Calculated properties

Task: estimate the HSE06 result for sodium hopping between interstitial positions in rhombohedral LiTaO3 (R3c) (+1 charge state).
Answer: ΔE_m for 3D migration 2.28 eV

Task: estimate the HSE06 result for vacancy-assisted diffusion of substitutional scandium on hafnium sites in monoclinic HfO2 (P21/c) (-5 charge state) (remark: The guest and the vacancy have formal charges of one sign, so they may repel, and be kept together only by the definition).
Answer: migration barrier along [0 0 1] 2.42 eV and energy at the top of the highest solute-atom jump 2.39 eV

Task: estimate the r2SCAN result for calcium hopping between interstitial positions in rhombohedral LaAlO3 (R-3c) (+2 charge state).
Answer: migration barrier along [1 2 -1] 1.27 eV and upper-bound estimate of the three-dimensional migration energy barrier 1.32 eV

Q: What does HSE06 on a learned potential's paths give for sulfur vacancy (V_{S}) diffusion in pyrite-type NiS2 (path: the easiest)?
A: The migration energy is 2.27 eV.

Task: estimate the RPA+ on r²SCAN's orbitals result for beryllium hopping between interstitial positions in ordered zinc-blende InGaAs2 (+2 charge state).
Answer: barrier height for (0 0 1) in-plane migration 0.96 eV

Task: estimate the r²SCAN on a learned potential's paths result for strontium vacancy (V_{Sr}) diffusion in SrGa4O7 (C2/c) (ion charge: 2, path: the easiest).
Answer: migration energy 3.44 eV

Q: What does RPA+ on HSE06's orbitals give for O migration by the interstitial mechanism in CaF2 (fluorite-type, charge -2) (remark: In r2SCAN a form with the displaced host atom further from the guest, or the host further rearranged, lies up to 0.1 eV below the lowest compact form; this method missed its lab check)?
A: The ΔE_m for three-dimensional migration is 1.54 eV.

Q: What does r2SCAN give for magnesium hopping between interstitial positions in AlAs (+2 charge state)?
A: The ΔE_m for 3D migration is 1.07 eV.